Calculated properties

formula & symmetry & system & method & result \\
\hline
BeZnS2 & No. 115 & biaxially strained by +1.5% in the (001) plane & PET-OMat-S (machine-learned potential) & atomic volume 17.5 Å^3/atom \\
Nb2Ti2CN2 & No. 44 & - & DFT (r2SCAN) & enthalpy of formation -1.24 eV per atom \\
NiZrF6 & No. 225 & ε_biax = +1.5% in the (001) plane, all other strains zero & DFT (r2SCAN) & lowest zone-centre optic mode frequency (negative when imaginary) 43.06 cm^-1 \\
LaSc5O9 & Cm & - & hybrid DFT (HSE06) & atomic volume 12.0 Å^3/atom \\